| compound | space group | theory | remark | result |
|---|---|---|---|---|
| Sc2Pd4Zn3 | C2/m | r2SCAN | - | C44 58.7 GPa; C55 39.4 GPa; C66 66.1 GPa; C15 23.0 GPa; C25 -7.2 GPa; C35 -24.4 GPa |
| Ba4ZrV3O12 | C2 | r2SCAN+U | - | C11 232 GPa; C12 79.0 GPa; C13 75.0 GPa; C22 227 GPa; C23 67.2 GPa; C33 205 GPa |
| C12H12ClNO3 | #2 | r2SCAN+rVV10 | - | C45 -3.2 GPa; C46 1.1 GPa; C56 -1.2 GPa |
| LaYGe2 | #38 | r2SCAN | - | C44 44.7 GPa; C55 32.5 GPa; C66 78.0 GPa |
| Ag(PF6)2 | #2 | r2SCAN+rVV10 | - | C24 0.4 GPa; C25 -0.4 GPa; C26 2.5 GPa; C34 4.4 GPa; C35 -1.9 GPa; C36 -4.3 GPa |
| La2Ga4Al3 | #64 | r2SCAN | - | C11 141 GPa; C12 42.0 GPa; C13 35.0 GPa; C22 138 GPa; C23 36.8 GPa; C33 153 GPa |
| BaLaGaO4 | #11 | r2SCAN | elastically unstable | C46 -7.2 GPa |
| RuCuZn6 | #65 | r2SCAN | - | C44 32.3 GPa; C55 96.2 GPa; C66 89.8 GPa |